Computed values

Within r²SCAN, a 2D sheet of Mo$_{3}$Se$_{8}$Ta is found to have a lattice constant a of 3.369 Å, a lattice constant b of 11.66 Å, a mean distance to the nearest neighbour of 2.538 Å and a height between the outermost atoms of 3.329 Å.